First-principles data

| Compound | Space group | System | Method | Remark | Result |
|---|---|---|---|---|---|
| elemental silicon | - | complex of Se at a substitutional site and an interstitial Cl atom (Se_Si–Cl_i), in its lowest form at each charge | HSE | a charge isn't stable at this strain | charge transition level ε(+1/0) relative to the VBM at +2% biaxial strain in the (001) plane, most favorable defect orientation 0.868 eV; (+1/0) charge transition level above the VBM at +1% strain under uniaxial stress along [110], most favorable defect orientation 1.057 eV |
| zirconium disilicide | No. 63 | C49 structure, axes c < a < b, in shear on (010) along [001], other stresses relaxed | r²SCAN | - | lowest phonon frequency on a small supercell's q-grid at shear strain γ = 15.8% (zone-center acoustic modes omitted, negative for an unstable mode) 1.21 THz |
| amorphous Si3N4 with surface NH2 (4.3 nm⁻²) and NH (4.3 nm⁻²) | - | band of the antisymmetric Si-N stretch of N bonded to Hf and three Si (the higher in wavenumber of 2 such; 2 modes per cell) at the reacting site after the step N-H* + HfCl4 → N-HfCl3* + HCl, 1.2 nm² cell | r2SCAN+rVV10 | such values missed their lab check in r2SCAN+rVV10; one small patch, and a learned potential made the glass; the product may have lower forms | min. harmonic freq. in the band 857 cm⁻¹; highest harmonic frequency in the band 878 cm⁻¹ |
| deposition of NbSi2(s) from Nb(CH3)3Cl2(g) and 9/4 SiH3CH3(g), releasing 1/4 SiCl2(g), 21/4 CH4(g) and 3/2 HCl(g) | - | - | CCSD(T) with measured sublimation enthalpies and rev-vdW-DF2's formation energy of the solid | - | 298 K reaction enthalpy -4.34 eV |
| HF-induced Ge-Ge bond breaking in GeH2(GeH3)-GeH3 (a germanium cluster model) in water | - | 6 further explicit waters, etchant at 1 mol/L, direct path with no adduct | PBE0-D3(BJ)/SMD//B3LYP-D4 | this method missed its lab check; ωB97M-V's barriers for Ge and SiGe are far above those from measured etch rates | largest free energy barrier at 25 °C measured from the reactants or any preceding minimum 163.4 kJ/mol; common logarithm of the transition-state theory (TST) rate per bond per second in 1 molar etchant at 25 °C -15.8 |
| a regular Si-O bond near the interface of amorphous SiO2 on β-Ga2O3(-201) | - | 1.7 Å into the amorphous SiO2 from interface 1, total charge 0, reaction: Si-O + H2 → Si-H + H-O | HISS | one path at one site in one model; the bonds that change differ from those named; an end point may not be fully relaxed; more than one step, with one saddle converged; not checked against measurements | back-reaction barrier, E_b,rev 1.67 eV |
| outward diffusion of N at the ferromagnetic Ni(111) surface | - | the most weakly bound atom of an adsorbed layer of 4.2 N atoms/nm² (2 per cell), with the others left on the surface, from its most stable site up to 2.15 Å deep to that on the surface | RPBE + harmonic transition-state theory on rescaled rev-vdW-DF2 geometries and vibrations | not checked against measurements; the saddle leads to a state with another adatom moved | log₁₀ rate constant (s⁻¹) at 200 °C 7.9; log₁₀ rate constant (s⁻¹) at 300 °C 8.9; log₁₀ rate constant (s⁻¹) at 400 °C 9.5 |
| aluminum on the silicon site near the interface of SiO2 on polar-face Al0.25Ga0.75N | - | 5.9 Å into the amorphous SiO2 from interface 1, the metal face, (0001), of Al0.25Ga0.75N against SiO2, at a site bonded to 4 O | r²SCAN | one site in one model; shallow levels aren't counted | energetically favoured charge state with E_F at the top of the Al0.25Ga0.75N valence band 0.00 e; stable charge q at the Al0.25Ga0.75N conduction-band edge Fermi level position -1 e |
| OSG (SiCOH) with a Si-CH2-Si to Si-O-Si ratio of 1:3 (Si32C16O48H32 cell) | - | reaction Si-O + CH3OH → Si-OCH3 + H-O of one molecule with one Si-O bond, at one 1.64 Å bond picked for a low transition state, with the attacked Si bonded to 3 O and 1 C, and the leaving O to 2 Si at an angle of 131° to the bond, before the molecule comes | r2SCAN+rVV10 | the glass is a bond-switching model | net Bader charge of the silicon atom under attack 3.14 e; AIM charge on the departing oxygen atom -1.64 e |
| Ga_Hf defect near the interface between amorphous HfO2 and the amorphous InGaZn4O7 beneath it | - | 6.0 Å into the amorphous HfO2 from interface 2, at a site bonded to 6 O | HSE | one site in one model; involves a charge at which the stack's own anions bond to each other; this method missed its lab check; includes rebonding | ΔQ (+1/-1) 11.9 amu^½ Å |
| RuTi | No. 221 | Hf substituting for Ru (Hf_Ru) | r²SCAN | - | Hf Bader charge 0.54 e; atomic magnetic moment of hafnium 0.69 μB; relaxation volume ΔV_rel 8.3 Å³; closest Hf-Ti contact 2.73 Å; closest Hf-Ru contact 3.09 Å |
| a C dangling bond (backed by three C, a C on a Si site of the top layer) with Sb in place of the C near the interface of SiO2 on the polar faces of 4H-SiC (model 4) | - | 1.1 Å into the 4H-SiC from interface 1, the Si face, (0001), of 4H-SiC against SiO2 | HSE | one site in one model; shallow levels aren't counted | stable net charge throughout the forbidden gap of the 4H polytype of SiC 0.00 e |
| bond scission in TaCl5* yielding TaCl4* + Cl* on Si-terminated TaSi2(10-12) after adsorption of an additional 11.8 Si atoms nm⁻² | - | 1.53 nm² cell | harmonic transition-state theory on RPBE//rev-vdW-DF2 | may be too fast, as any rise to the separated fragments isn't counted | log10 of the reactive sticking coefficient at 300 °C -4.4 |
| diffusion of the pair of substitutional Ti and a vacancy on Si sites along the coincidence interface of tetragonal MoSi2(110) with Ti-terminated TiN(111) | - | matched at 4:9 surface cells, rotated by 0.1°, TiN strained by 0.9% and 0.6% | GGA-PBEsol | the same calculation in r2SCAN missed its lab check; an idealized interface | [-111] migration barrier 2.14 eV; activation energy for in-plane migration normal to [-111] 2.14 eV; minimum migration barrier over directions, relative to the bulk value 1.03 eV; migration barrier in the easiest direction minus the bulk's, plus the segregation energy 0.22 eV |
| B at the Σ13 (431)[-111] symmetric tilt grain boundary in bcc W | - | 0.98 solute atoms per nm² | RPBE | the same calculation in r2SCAN missed its lab check | impurity segregation energy at its preferred segregation site, relative to its preferred site in bulk tungsten (negative if bound) -2.99 eV |
| TaN(001)/a-HfO2/TaN(001) (+4.8 O/nm²) | - | added O atom (bonded to 1 Hf at 2.07 Å and 4 Ta at 2.16 to 2.64 Å; 0.9 Å outside the electrode's outer plane) at O on N's site (0.9 Å outside the electrode's outer plane) in a stack | r²SCAN | one small model of the interface; the stack has a lower, rebuilt form | Bader partial charge q of oxygen (ground state) -1.33 e |
| InSb (F-43m) with C on 6.25% of the Sb sites (9.0×10²⁰ cm⁻³) | - | periodic array of neutral dopants, at the undoped r2SCAN+rVV10 lattice, no spin-orbit coupling | HSE06 on r2SCAN geometries | not checked against measurements | Fermi energy below the valence band edge for jellium doping of the pure host to the same hole density 0.316 eV |
| Ni(CH2CHCH2)Cp adsorbed on Si-terminated NiSi2(111) precovered with 5.2 CH2CHCH2 per nm² | - | 1.15 nm² cell | optB88-vdW//rev-vdW-DF2 | the same calculation in rev-vdW-DF2 missed its lab check on clean surfaces; the search may have missed a lower arrangement of the layer; it binds differently on the clean surface | ΔE_ads relative to the clean surface (positive = weaker adsorption) 1.04 eV |
| gaseous Hf(MeCp)Me | - | name: methyl(methylcyclopentadienyl)hafnium | binary-encounter-Bethe (BEB) theory on G0W0 levels//ωB97X-D3(BJ) | not checked against measurements; spin-contaminated | total electron-impact ionization cross section at 50 eV 24.4 Å²; total electron-impact ionization cross section at 70 eV 24.9 Å²; total electron-impact ionization cross section at 100 eV 23.7 Å²; total electron-impact ionization cross section at 200 eV 18.2 Å²; total electron-impact ionization cross section at 500 eV 10.4 Å²; total electron-impact ionization cross section at 1000 eV 6.28 Å² |
| monoclinic ZrO2 | P21/c | Ga on Zr's site next to N on O's site, charge -1, spin 1/2, on the O site with 3 Zr at a mean 2.09 Å, about C1 symmetry, nucleus: O with 4 Zr at 2.13 to 2.30 Å, 3.06 Å from the atom with the most spin | HSE | this charge is never the stable one | integrated p spin density inside the atomic PAW sphere 0.008 electrons |
| a-InGaZnO (In:Ga:Zn = 4:1:1) | - | O atom (neighbours In at 2.08 Å (which has 4 O), In at 2.11 Å (6 O), Zn at 2.11 Å (4 O), In at 2.25 Å (6 O); 2.93 Å from the defect) at an O vacancy with one H 4.0 Å away (charge 0; as H on metal; the missing O was bonded to 3 In and 1 Ga; the metals nearest to the vacant site are In at 1.8 Å, In at 1.9 Å, In at 2.5 Å, In at 3.3 Å and In at 3.4 Å) | r²SCAN | not checked against measurements; a learned potential made the glass; it may ionize in a larger cell; this form is never the stable one in HSE06 | ¹⁷O isotropic hyperfine coupling constant -65.0 MHz; principal value of A(¹⁷O) with the smallest magnitude -50.0 MHz; ¹⁷O HFC tensor principal value of intermediate magnitude -50.0 MHz; principal ¹⁷O HFCC (largest in magnitude) -96.0 MHz |
| InGaZnO4 | P2/m | W on In's site next to interstitial O, with its cations ordered, on the In site with 6 O neighbours at a mean 2.19 Å, net spin 0 μB at charge +1 and 1 μB at charge 0, in a metastable form at charge +1 | DD-r2SCAN | - | donor level (+/0) above E_v 3.19 eV; donor ionization energy (+/0) 0.89 eV |
| CH3CH(CH3)OH* → CH3C(CH3)OH* + H* on Ru(0001) precovered with 1.3 dmpd nm⁻² | - | 1.59 nm² cell, dmpd: 2,4-dimethylpentadienyl | optB88-vdW//rev-vdW-DF2 | the same calculation in rev-vdW-DF2 missed its lab check on clean surfaces' barriers; the clean surface's cell may differ in width | ΔE_a,app (covered − clean), with gas-phase reference states 0.12 eV |
| hexagonal La2O3(0001) hydroxylated to 10.0 OH groups/nm² | - | Hf atom (bonded to 4 Cl, and to 2 O of the surface) of intact adsorbed HfCl4, coverage 0.83 per nm² | r2SCAN+rVV10 | one of several forms of this termination; the surface is metastable, as it has a lower form; a bond of the surface opens | minimum bond distance r_min(Hf–Cl) 2.43 Å; longest Hf–Cl bond 2.56 Å; minimum adsorbate–substrate bond length d(Hf–O) 1.97 Å; d_max(Hf–O_surf) 2.15 Å; vertical distance above the highest heavy atom of the adsorbate-free surface 1.1 Å |